Calculated properties

crystal	space group	system	method	remark	result
C₆H₆S₆	P2₁/c	P = 3 GPa	HISS	doubtful	directional harmonic mean hole mass ⟨1/mh*⟩⁻¹ 3.759 m_e
Bi₁₂HfO₂₀ (bismuth hafnium oxide)	I23	(001) plane strained biaxially by +3.6%	TPSS	-	directional harmonic mean hole mass ⟨1/mh*⟩⁻¹ 1.363 m_e
SnGe₃Si₆	I-4m2	-	TPSS	-	directional harmonic mean hole mass ⟨1/mh*⟩⁻¹ 0.159 m_e
Ga₅PAs₃Sb	Imm2	-	optB86b-vdW	doubtful: the gap is so narrow that the bands may be inverted	directional harmonic mean hole mass ⟨1/mh*⟩⁻¹ 0.056 m_e
Ag₂ZnBr₂I₂	P1	-	DFT-r2SCAN	-	directional harmonic mean hole mass ⟨1/mh*⟩⁻¹ 0.685 m_e; VRH shear modulus G 5.72 GPa; Hill-averaged Young's modulus 15.36 GPa; Poisson's ratio (Hill) 0.342; longitudinal acoustic velocity (polycrystalline average) 2.182 km/s
Sn₂GeSi₅	Amm2	-	TASK	-	directional harmonic mean hole mass ⟨1/mh*⟩⁻¹ 0.151 m_e
GdOH	R-3m	(0001) plane strained biaxially by -1.5%	DFT-HSE06	-	directional harmonic mean hole mass ⟨1/mh*⟩⁻¹ 0.846 m_e; highest spin moment of any atom 6.844 μB
MnGeO2	Cmc21	+2% biaxial strain in the (010) plane	r²SCAN+rVV10	doubtful	directional harmonic mean hole mass ⟨1/mh*⟩⁻¹ 1.638 m_e